We ran r2SCAN meta-GGA on Ru2Co3 (Immm, No. 71) and found that its unit-cell parameter a is 2.631 angstrom, its lattice constant b is 3.609 angstrom, its unit-cell parameter c is 12.87 angstrom, its density ρ is 10.30 g/cm3, its mean nearest-neighbour distance is 2.498 angstrom and its shortest interatomic distance is 2.406 angstrom.

We ran r2SCAN meta-GGA on La substituting for Ca (La(Ca)) in SrCaPI (R3m, No. 160) (1 in 7) and found that its unit-cell parameter a is 4.413 angstrom, its unit-cell parameter c is 22.93 angstrom, its mean distance between the dopant and its 3 nearest neighbours is 2.879 angstrom and its relative change in mean atomic volume is -0.202 %.

We ran HSE06 hybrid DFT on Li substituting for Ge (Li(Ge)) in double perovskite MgLa2GeO6 (1 in 4) and found that its unit-cell parameter a is 5.571 angstrom, its unit-cell parameter c is 13.10 angstrom, its mean distance between the dopant and its 6 nearest neighbours is 1.980 angstrom and its relative change in mean atomic volume is 0.589 %.

When Br substituting for Te (site 4 of 5) in MgCd4Te5 (R3m) (1 in 20) is calculated with r2SCAN meta-GGA, the unit-cell parameter a is 4.642 angstrom, the unit-cell parameter c is 56.59 angstrom, the mean distance between the dopant and its 4 nearest neighbours is 2.921 angstrom and the relative change in mean atomic volume is 0.686 %.

We ran HSE06 hybrid DFT on MgGa2GeN4 (Pmm2, No. 25) and found that its unit-cell parameter a is 3.178 angstrom, its lattice constant b is 6.479 angstrom, its unit-cell parameter c is 4.501 angstrom, its density ρ is 5.238 g/cm3, its mean nearest-neighbour distance is 1.880 angstrom and its average distance d_avg from Ge to the 4 nearest atoms is 1.881 angstrom.

We ran rev-vdW-DF2 on NbW3S7Se (P3m1, No. 156) and found that its unit-cell parameter a is 3.219 angstrom and its unit-cell parameter c is 24.84 angstrom.

When Rb4IrO4 (I4/m, No. 87) is calculated with HSE06 hybrid DFT (remark: not the ground state), the unit-cell parameter a is 8.320 angstrom, the unit-cell parameter c is 5.628 angstrom, the density ρ is 5.098 g/cm3, the mean nearest-neighbour distance is 2.266 angstrom and the shortest interatomic distance is 1.908 angstrom.

We ran r2SCAN+D3(BJ) on Nb substituting for Si (Nb(Si)) in SiTe2 (C2/c, No. 15) (1 in 12) and found that its unit-cell parameter a is 11.66 angstrom, its lattice constant b is 6.696 angstrom, its unit-cell parameter c is 6.438 angstrom, its mean distance between the dopant and its 4 nearest neighbours is 2.661 angstrom and its relative change in mean atomic volume is 0.423 %.

When La2FeIr4Ge3 (P-4m2, No. 115) is calculated with r2SCAN meta-GGA (remark: not the ground state), the unit-cell parameter a is 4.231 angstrom and the unit-cell parameter c is 10.33 angstrom.

When Ge substituting for Cu (Ge(Cu)) (site 2 of 2) in BaCu3O4 (Cmmm, No. 65) (1 in 12) is calculated with r2SCAN meta-GGA, the unit-cell parameter a is 5.535 angstrom, the lattice constant b is 11.13 angstrom, the unit-cell parameter c is 3.910 angstrom, the mean distance between the dopant and its 4 nearest neighbours is 1.813 angstrom and the relative change in mean atomic volume is 0.794 %.

When Cr substituting for Cu (Cr(Cu)) (site 1 of 2) in enargite-type Cu3PS4 (8.33% Cr) is calculated with HSE06 hybrid DFT, the unit-cell parameter a is 7.370 angstrom, the lattice constant b is 6.338 angstrom, the unit-cell parameter c is 6.104 angstrom, the mean distance between the dopant and its 4 nearest neighbours is 2.458 angstrom and the relative change in mean atomic volume is 1.276 %.

We ran DFT (PBEsol) on Al substituting for Pb (Al(Pb)) in ErAuPb (F-43m, No. 216) (1 in 8) and found that its unit-cell parameter a is 6.744 angstrom, its mean distance between the dopant and its 4 nearest neighbours is 2.750 angstrom and its relative change in mean atomic volume is -1.493 %.

When Mn substituting for Ru in V3Mo2Ru (P4/mmm) (1 in 4) is calculated with DFT (PBEsol), the unit-cell parameter a is 3.004 angstrom, the unit-cell parameter c is 9.047 angstrom, the mean distance between the dopant and its 8 nearest neighbours is 2.568 angstrom and the relative change in mean atomic volume is -0.842 %.

When ordered Cd0.8Zn0.2S0.2Te0.8 (Imm2, No. 44) is calculated with DFT (PBEsol), the unit-cell parameter a is 4.440 angstrom, the lattice constant b is 4.441 angstrom, the unit-cell parameter c is 31.32 angstrom, the density ρ is 5.686 g/cm3, the mean nearest-neighbour distance is 2.684 angstrom and the shortest interatomic distance is 2.578 angstrom.

When Ga substituting for Cd (Ga(Cd)) in ordered Cd0.25Hg0.75Se (I-42m, No. 121) (1 in 4) is calculated with r2SCAN meta-GGA, the unit-cell parameter a is 6.189 angstrom, the unit-cell parameter c is 12.24 angstrom, the mean distance between the dopant and its 4 nearest neighbours is 2.462 angstrom and the relative change in mean atomic volume is -0.441 %.

When Cu substituting for Mn (Cu(Mn)) in K2MnSe2 (Ibam, No. 72) (1 in 6) is calculated with r2SCAN meta-GGA (remark: not the ground state), the unit-cell parameter a is 7.073 angstrom, the lattice constant b is 13.23 angstrom, the unit-cell parameter c is 6.422 angstrom, the mean distance between the dopant and its 4 nearest neighbours is 2.494 angstrom and the relative change in mean atomic volume is -1.778 %.